Simulation summary

| crystal | space group | system | method | distance from the Ta atom to its nearest neighbour, S (charge +2) [Å] | distance from the Ta atom to its nearest neighbour, S (charge -1) [Å] |
|---|---|---|---|---|---|
| tungstenite (WS$_2$) | P6$_3$/mmc, #194 | Ta interstitial (Ta$_{\mathrm{i}}$) | r2SCAN+rVV10 | 2.48 | 2.28 |